Computed values

- Rb2ZrBrCl5 (I4mm): r²SCAN volume 30.4 Å³/atom
- TaNb₃Pt₁₂ (Fmm2): r²SCAN volume 15.6 Å³/atom
- Mn₂Co₅ (C2/m): r²SCAN (remark: doubtful) volume 11.7 Å³/atom
- Mg₃CdS₄ (P4̄3m): PBEsol0 volume 22.8 Å³/atom
- Co₂ZnSi (P4/mmm): SevenNet-l3i5 (machine-learned potential) volume 11.5 Å³/atom
- LaIr2Ga2 (P4/nmm): PET-OMAD-S (machine-learned potential) volume 18.6 Å³/atom
- Ba₃Ni₂O₆ (I4/mmm): MACE-MPA-0 (machine-learned potential) volume 15.9 Å³/atom
- InGa2Al3SbP5 (R3): PET-OMAD-S+D3(BJ) (machine-learned potential) volume 21.7 Å³/atom
- NiAlS₂ (I4̄2d): PBEsol volume 17.3 Å³/atom
- ScNi3Ga2 (P63/mmc): r2SCAN+rVV10 volume 13.3 Å³/atom
- La4SnPb3O4 (I4mm): TM volume 23.5 Å³/atom
- AgHg₂BSe₄ (I4̄): r2SCANh volume 24.0 Å³/atom
- Cu₂WSe₄ (copper tungsten selenide) (P4̄2m): r2SCAN+rVV10 volume 24.0 Å³/atom
- ScW (P4/nmm): MACE-MPA-0 (machine-learned potential) volume 19.4 Å³/atom
- Hf5TiSn2Ge (Amm2): vdW-DF2 volume 22.0 Å³/atom
- Pd₂Cu₅ (C2/m): PET-OMat-S (machine-learned potential) volume 12.9 Å³/atom